r2SCAN meta-GGA run on NiAl (space group Pm-3m), Ti-O pair (Ti on Al's site and O off-centre on a vacant Ni site), CsCl type structure, 108-site supercell, 4.50 Å apart, on lattice sites 4.75 Å apart, sharing no host neighbours, O beside 4 Al and 1 Ni finished: d_min(O-Al) = 1.96 Å, offset Δr(O) from the lattice site = 1.17 Å